Computed values

The band of the O-H stretch of weakly hydrogen-bonded OH bonded to Si (one mode per cell) at the reacting site after the step O-H* + Hf(MeCp)2Me(OMe) → O-Hf(MeCp)2Me* + MeOH on hydroxylated α-cristobalite SiO2(101) (single silanols, 4.9 OH/nm²) (simulation cell of 1.6 nm²) was studied in PBEsol (remark: such values missed their lab check in r2SCAN+rVV10; the product may have lower forms), where its harmonic wavenumber equals 3555 cm-1.